Computed values

## SnGe3SeTe3 in No. 160, neutral Ge vacancy (V_Ge) (site 2 of 3), calculated in a cell of 32 atoms
DFT (LDA) results
computed largest gap near EF: 0.456 eV
computed electronic gap between occupied and empty levels: 0.000 eV

## Fe5Ag3PtNi in Pmm2
PET-OMat-S (machine-learned potential) results
Debye temperature derived from elastic moduli: 243.6 K

## SrAg3Al2 in P6/mmm, In substituting for Ag, 1 in 18
vdW-DF2 results
ΔE_sub: 0.36 eV

## YSc2N3 in P4/nmm, (100) surface, 9.8 Å film
vdW-DF-cx results
remark: doubtful: it includes the strain energy of another functional's geometry
surface energy σ: 2.56 J m⁻²

## TiFeSi in Pnma, (010) surface, 9.7 Å film
MACE-MPA-0 (machine-learned potential) results
surface energy σ: 2.54 J m⁻²

## Sc5Si3 in No. 193, substitutional In impurity at the Sc site (In_Sc) (8-fold site), 1/30 substitution
r2SCAN+SOC results
ΔE_sub: 1.74 eV

## Y4PdAg2Ga in No. 166, (10-10) surface, 4.3 Å thick layer
DFT-HSE06 results
computed VBM–CBM gap: 0.00 eV

## Zr2Ni3Sn2 in No. 160, (11-20) surface, 8.7 Å thick layer
PET-OMat-S (machine-learned potential) results
surface energy σ: 1.48 J m⁻²

## Cu2GeTe3 in No. 9, substitutional Bi impurity at the Ge site (Bi_Ge), 1/6 substitution
DFT-HSE06 results
density of states within about 0.4 eV of the Fermi energy: 0.182 states/eV per atom

## Ra2ZrO4 in I4/mmm, (100) surface, 10.5 Å film
HISS results
computed VBM–CBM gap: 3.71 eV

## Mg2Pt4AlSi3 in No. 115, neutral Al vacancy (V_Al), calculated in a cell of 40 atoms
DFT-r2SCAN results
mean outward relaxation of the nearest neighbours around the defect: -0.044 Å
maximum change in position of a host atom: 0.155 Å

## WO3 in No. 167
DD-PBE0 results
threshold energy for strong absorption (10 per micrometer): 2.528 eV
589 nm reflectivity: 27.10 %
index of refraction n for 589 nm light: 3.170
extinction coefficient κ (λ = 589 nm): 0.054
index of refraction n for 193 nm light: 1.051
extinction coefficient κ (λ = 193 nm): 1.587
measured: WO3 (P21/c): refractive index 2.5 (single crystal, 298 K, mean of principal indices, modified Chaulnes method)

## Si15Cl in No. 166, short dopant–dopant distance
DFT (LDA) results
remark: doubtful: it includes the strain energy of another functional's geometry
E_int of the pair (< 0 for attraction): -2.124 eV

## GaP in R-3m
DFT-PBEsol results
formation energy per atom: -0.28 eV per atom
measured: GaP (zincblende, F-43m): formation enthalpy -102.5 kJ/mol (300 K)

## Pd20AgAu3 in No. 139
DFT-r2SCAN results
volume per atom: 15.3 Å³/atom

## Ta2Cr2O11 in R-3m
N12-SX results
computed VBM–CBM gap: 3.22 eV

## Ti2FeCoSb2 in No. 122, (1 1 0) surface, 8.3 Å thick layer
DFT-PBEsol results
surface energy σ: 1.83 J m⁻²

## Zr6NO in No. 155, substitutional S impurity at the O site (S_O), 1/4 substitution
DFT (LDA) results
remark: doubtful: it includes the strain energy of another functional's geometry
ΔE_sub: 2.88 eV

## pyrite-type PdN2 in No. 205
DFT-HSE06 results
computed electronic gap between occupied and empty levels: 0.141 eV

## InMnF3 in Ama2, (010) surface, 13.5 Å film
DFT-HSE06 results
remark: not the ground state
largest on-site spin moment: 4.308 μ_B

## Cd3Zn5S6Te2 in No. 156
DFT-r2SCAN results
lattice parameter along the a axis: 4.068 Å
unit-cell edge length c: 26.68 Å

## Sc5Si2Bi in No. 69, substitutional Zn impurity at the Si site (Zn_Si), 1/8 substitution
DFT-HSE06 results
density of states within about 0.4 eV of the Fermi energy: 0.774 states/eV per atom

## ZrMo2Se4Te2 in No. 8, 2D slab, 2-layer
DFT-r2SCAN results
density of states within about 0.2 eV of the Fermi energy: 0.421 states/eV per atom

## ZrNbRu2 in Fm-3m
DFT-PBEsol results
density of states within about 0.4 eV of the Fermi energy: 1.033 states/eV per atom